Computed values

orthorhombic LaRhNiSnSb (space group #67), Bi(Sb) center, 1 out of 6 by HSE (remark: doubtful: it includes the strain energy of another functional's geometry) → substitutional energy 0.96 eV